formula, symmetry, functional, result
KLiSn, I4/mmm, DFT-r2SCAN, imaginary part of the interband dielectric function at 0.5 eV 1.5; imaginary part of the interband dielectric function at 0.75 eV 0.44; imaginary part of the interband dielectric function at 1 eV 0.22; imaginary part of the interband dielectric function at 1.25 eV 0.31; imaginary part of the interband dielectric function at 1.5 eV 1.4; imaginary part of the interband dielectric function at 2 eV 6.9
AsPt2SbSr, P4/nmm, DFT-r2SCAN, imaginary part of the interband dielectric function at 0.5 eV 50; imaginary part of the interband dielectric function at 0.75 eV 35; imaginary part of the interband dielectric function at 1 eV 29; imaginary part of the interband dielectric function at 1.25 eV 24; imaginary part of the interband dielectric function at 1.5 eV 24; imaginary part of the interband dielectric function at 2 eV 11
AuSbO3, C2/m, DFT-r2SCAN, imaginary part of the interband dielectric function at 0.5 eV 0.46; imaginary part of the interband dielectric function at 0.75 eV 0.22; imaginary part of the interband dielectric function at 1 eV 0.15; imaginary part of the interband dielectric function at 1.25 eV 0.12; imaginary part of the interband dielectric function at 1.5 eV 0.10; imaginary part of the interband dielectric function at 2 eV 0.12
Ca2CuGe3, Fmmm, DFT-r2SCAN, imaginary part of the interband dielectric function at 0.5 eV 16; imaginary part of the interband dielectric function at 0.75 eV 19; imaginary part of the interband dielectric function at 1 eV 14; imaginary part of the interband dielectric function at 1.25 eV 11; imaginary part of the interband dielectric function at 1.5 eV 8.7; imaginary part of the interband dielectric function at 2 eV 18
HfMo2, P63/mmc, DFT-r2SCAN, imaginary part of the interband dielectric function at 0.5 eV 65; imaginary part of the interband dielectric function at 0.75 eV 49; imaginary part of the interband dielectric function at 1 eV 46; imaginary part of the interband dielectric function at 1.25 eV 46; imaginary part of the interband dielectric function at 1.5 eV 49; imaginary part of the interband dielectric function at 2 eV 38
Ag5Ca2Zn4, Fmmm, DFT-r2SCAN, imaginary part of the interband dielectric function at 0.5 eV 116; imaginary part of the interband dielectric function at 0.75 eV 68; imaginary part of the interband dielectric function at 1 eV 43; imaginary part of the interband dielectric function at 1.25 eV 23; imaginary part of the interband dielectric function at 1.5 eV 17; imaginary part of the interband dielectric function at 2 eV 9.1
AgErMg, P-62m, DFT-r2SCAN, imaginary part of the interband dielectric function at 3 eV 6.8; imaginary part of the interband dielectric function at 5 eV 5.3
FeB-type NiY, -, DFT-r2SCAN, imaginary part of the interband dielectric function at 0.5 eV 52; imaginary part of the interband dielectric function at 0.75 eV 47; imaginary part of the interband dielectric function at 1 eV 38; imaginary part of the interband dielectric function at 1.25 eV 34; imaginary part of the interband dielectric function at 1.5 eV 27; imaginary part of the interband dielectric function at 2 eV 21
Sc2Mn3RhSi4, P-4m2, DFT-r2SCAN, imaginary part of the interband dielectric function at 3 eV 13; imaginary part of the interband dielectric function at 5 eV 8.8
Zn2SnTe4, P-42m, r²SCAN+rVV10, imaginary part of the interband dielectric function at 0.5 eV 1.7; imaginary part of the interband dielectric function at 0.75 eV 1.6; imaginary part of the interband dielectric function at 1 eV 2.0; imaginary part of the interband dielectric function at 1.25 eV 2.2; imaginary part of the interband dielectric function at 1.5 eV 3.1; imaginary part of the interband dielectric function at 2 eV 4.0
Zr3Ru, Cmcm, DFT-r2SCAN, imaginary part of the interband dielectric function at 3 eV 17; imaginary part of the interband dielectric function at 5 eV 10
Au6BaSi, R-3m, DFT-r2SCAN, imaginary part of the interband dielectric function at 3 eV 11; imaginary part of the interband dielectric function at 5 eV 5.3
SrLa2Ru, P-3m1, DFT-r2SCAN, imaginary part of the interband dielectric function at 3 eV 13; imaginary part of the interband dielectric function at 5 eV 4.1
Bi2RhZr4, I4/mcm, DFT-r2SCAN, imaginary part of the interband dielectric function at 3 eV 15; imaginary part of the interband dielectric function at 5 eV 14
GaGe2In2RhSc3, Amm2, DFT-r2SCAN, imaginary part of the interband dielectric function at 0.5 eV 17; imaginary part of the interband dielectric function at 0.75 eV 10; imaginary part of the interband dielectric function at 1 eV 18; imaginary part of the interband dielectric function at 1.25 eV 20; imaginary part of the interband dielectric function at 1.5 eV 22; imaginary part of the interband dielectric function at 2 eV 19
AuPtW, P4/nmm, DFT-r2SCAN, imaginary part of the interband dielectric function at 3 eV 16; imaginary part of the interband dielectric function at 5 eV 9.3